DFT results

monoclinic TiSnO3 (space group P2_1/m, no. 11) / r²SCAN+rVV10 / m*_DOS,h 2.1 mₑ / effective valence band density of states (300 K) 7.6e+19 cm^-3 / energy spacing of the two uppermost valence bands 0.90 eV
Bi2GaS4Cl (space group C2/m) / r²SCAN+rVV10 / m*_DOS,h 1.2 mₑ / effective valence band density of states (300 K) 3.4e+19 cm^-3 / energy spacing of the two uppermost valence bands 0.19 eV
orthorhombic C12H12DyNaO12 (space group C222_1, no. 20) / r²SCAN+rVV10 / m*_DOS,h 5.5 mₑ / effective valence band density of states (300 K) 3.3e+20 cm^-3 / energy spacing of the two uppermost valence bands 0.27 eV
US4Cl (space group P-1) / r²SCAN+rVV10 / m*_DOS,h 7.1 mₑ / effective valence band density of states (300 K) 4.8e+20 cm^-3 / energy separation to the next valence band of the same spin 0.11 eV
monoclinic HgGe2Br4 (space group Cm, no. 8) / r²SCAN+rVV10 / m*_DOS,h 4.2 mₑ / effective valence band density of states (300 K) 2.2e+20 cm^-3 / energy spacing of the two uppermost valence bands 1.02 eV
HfSe2S (space group P21/m) / r²SCAN+rVV10 / m*_DOS,h 2.8 mₑ / effective valence band density of states (300 K) 1.2e+20 cm^-3 / energy spacing of the two uppermost valence bands 0.02 eV
monoclinic Al4(P2S6)3 (space group C2, no. 5) / r²SCAN+rVV10 / m*_DOS,h 3.2 mₑ / effective valence band density of states (300 K) 1.4e+20 cm^-3 / energy spacing of the two uppermost valence bands 0.01 eV
LiBNH5 (space group Pbca) / r²SCAN+rVV10 / m*_DOS,h 7.7 mₑ / effective valence band density of states (300 K) 5.4e+20 cm^-3 / energy spacing of the two uppermost valence bands 0.00 eV
MgInF3 (space group C2/m) / r²SCAN+rVV10 / m*_DOS,h 3.5 mₑ / effective valence band density of states (300 K) 1.7e+20 cm^-3 / energy spacing of the two uppermost valence bands 1.42 eV
ZrSe2Br2 (space group P-1) / r²SCAN+rVV10 / m*_DOS,h 3.3 mₑ / effective valence band density of states (300 K) 1.5e+20 cm^-3 / energy spacing of the two uppermost valence bands 0.40 eV
LiMnP2S6 (space group C2/c) / r²SCAN+rVV10 / m*_DOS,h 4.8 mₑ / effective valence band density of states (300 K) 2.6e+20 cm^-3 / energy separation to the next valence band of the same spin 0.00 eV
triclinic KS2F9 (space group P-1, no. 2) / r²SCAN+rVV10 / m*_DOS,h 8.9 mₑ / effective valence band density of states (300 K) 6.7e+20 cm^-3 / energy spacing of the two uppermost valence bands 0.02 eV